At the r²SCAN level, the Σ41 (910)[001] symmetric tilt grain boundary in bcc Nb (remark: not checked against measurements) shows a perfect-crystal cleavage energy for the planes of the boundary of 4.94 J/m^2.
According to r²SCAN, the Σ = 3 asymmetrical [1-10] tilt boundary (110)/(114) in b.c.c. tantalum (remark: not checked against measurements) has a perfect-crystal cleavage energy for the planes of the boundary of 5.47 J/m^2.
According to r²SCAN, (11-25)[1-100] STGB in hcp Hf (remark: not checked against measurements) has a perfect-crystal cleavage energy for the planes of the boundary of 4.40 J/m^2.
According to r²SCAN, the (43-74) twin boundary in WC-type TaN (remark: not checked against measurements) has a perfect-crystal cleavage energy for the planes of the boundary of 7.15 J/m^2.
According to r²SCAN, the Σ13 (320)[001] symmetric tilt grain boundary in β-Sn (remark: not checked against measurements) has a perfect-crystal cleavage energy for the planes of the boundary of 1.05 J/m^2.
According to r²SCAN, the Σ19 (32-50)[0001] symmetric tilt grain boundary in hcp Zr (remark: not checked against measurements) has a perfect-crystal cleavage energy for the planes of the boundary of 3.58 J/m^2.
According to r²SCAN, the Σ5 (001) twist grain boundary in bcc Fe (remark: not checked against measurements) has a perfect-crystal cleavage energy for the planes of the boundary of 4.68 J/m^2.
According to r²SCAN, the Σ31 (651)[-111] symmetric tilt grain boundary in diamond-cubic Si (remark: not checked against measurements) has a perfect-crystal cleavage energy for the planes of the boundary of 3.41 J/m^2.